Calculations on C15 CeNi2 with r2SCAN yield a density ρ of 9.46 g/cm³, an energy relative to competing phases of 35 meV/atom, a cohesive energy per atom of 4.74 eV/atom and a DOS at E_F of 1.44 per eV per atom.
With HSE06, we obtain for Ge3 Na2 O7 (No. 36) a theoretical smallest direct band-gap energy E_g,dir of 5.01 eV.
With PBE, we obtain for As1 Pd1 Pt1 (No. 189) a density ρ of 12.67 g/cm³, an energy relative to competing phases of 86 meV/atom, a cohesive energy per atom of 4.32 eV/atom and a DOS at E_F of 0.58 per eV per atom.
Calculations on Au1 Ta1 Ti2 (No. 123) with the learned potential PET-MAD, at its own relaxed structure and not DFT's yield an equilibrium volume predicted by a machine-learned interatomic potential of 16.94 Å³/atom, an E_f (MLIP energies, MLIP-relaxed geometries) of -0.256 eV/atom and a formation energy with respect to competing phases, with relaxations and energies from the same ML interatomic potential of 52 meV/atom.
With r2SCAN+rVV10, we obtain for cubic BaTiO3 a net spin moment of 0.0 μB per atom.
With r2SCAN, we obtain for N1 Ti2 (No. 164) (remark: the magnetic order is undecided) a maximum local magnetic moment of 0.11 μ_B, a volume magnetization μ_0M of 0.14 T, an absolute value of the spin polarization at E_F of 31 % and an E(lowest non-FM order) − E(FM) of 3.2 meV per magnetic atom.
Calculations on O12 Sn1 Sr4 W2 (No. 148) with r2SCAN yield a high-frequency dielectric constant of 4.17, a lowest optical phonon frequency at Γ of 72 cm^-1, a highest Γ-point phonon frequency including LO–TO splitting of 875 cm^-1 and an average frequency of the IR-active modes of 128 cm^-1.
With PBE, we obtain for YPd2As2 (I4/mmm) a cell volume per atom of 19 Å³/atom.
With an optimally tuned hybrid (PBE-based), we obtain for Cl1 Se1 Y1 (No. 59) a SR exact-exchange weight from optimal tuning of 36.7 % and a spread of the Wannier function used for tuning of 2.44 Å².
Calculations on Cd1 Hg2 Na1 (No. 63) with PET-MAD, Reuss's bound at 300 K (on a structure that the potential relaxed and DFT didn't) yield a bulk modulus in the Reuss approximation at 300 K computed with a machine-learned force field of 25 GPa.
Calculations on Cu2 Pd2 Sn2 Zn3 (No. 166) (wavelength: 800, thickness: 10) with PBEsol yield a smallest eigenvalue of the plasma frequency tensor of 6.32 eV, an optical reflectance for 800 nm light of 66 %, a plasmonic quality factor −ε_1/ε_2 at 800 nm of 0.50, a L* value of 84, a colour coordinate a* of 0.00 and a b* color value (+ yellow, − blue) of 7.
With PBEsol, we obtain for Al3 Be1 Ir4 (No. 229) a density ρ of 13.99 g/cm³ and a DOS at E_F of 0.13 per eV per atom.
Calculations on Pa1 Se1 (No. 12) with r2SCAN yield a net spin moment of 0.0 μB per atom.
With HSE06, on the structure from r2SCAN, we obtain for Na1 O6 Sc1 Ti2 (No. 7) an electronic contribution to the relative permittivity at the HSE06 level of 5.09.
With an optimally tuned hybrid (PBE-based), we obtain for Ca1 I2 Li2 Te1 (No. 139) a SR exact-exchange weight from optimal tuning of 41.3 % and a spread of the Wannier function used for tuning of 2.97 Å².
With r2SCAN, we obtain for Hg2 I1 Na1 O2 (No. 180) an average LTC at 300 K excluding isotope scattering, from r2SCAN Boltzmann transport calculations of 2.44 W/m-K and a four-phonon (4ph) share of scattering among the phonons responsible for heat transport at 300 K from the Peierls–Boltzmann equation in r2SCAN of 17 %.
With anisotropic Eliashberg theory in PBEsol, we obtain for H8 Tc1 Zr3 (No. 221) a T_c obtained by solving the anisotropic Eliashberg equations of 0.6 K.
With HSE06, we obtain for Li8 O6 Sn1 (No. 8) an E_f of -1.8 eV/atom.
With r2SCAN, we obtain for ZrRuSb (F-43m) a resistivity ρ at 300 K of 63 μΩ-cm.
With r2SCAN, we obtain for Au1 In1 Li1 Na1 (No. 216) an E_f of -0.4 eV/atom.
With r2SCAN, for the best-conducting or the mean polarisation, we obtain for Cu2 Sn2 Y1 (No. 129) a lowest plasmon resonance energy (max-conductivity or avg. polarization) of 13.50 eV.
With r2SCAN+rVV10, we obtain for FeOCl-type TiNBr an ε(0) of 37.
Calculations on Cs1 Lu1 O2 (No. 152) with r2SCAN yield a density ρ of 6.19 g/cm³ and a cohesive energy per atom of 5.45 eV/atom. As measured, Cs1 Lu1 O2 (phase not stated) has a density of 7.8 g/cm³.
Calculations on Lu1 Pt1 (No. 63) with PBEsol yield a cell volume per atom of 20 Å³/atom.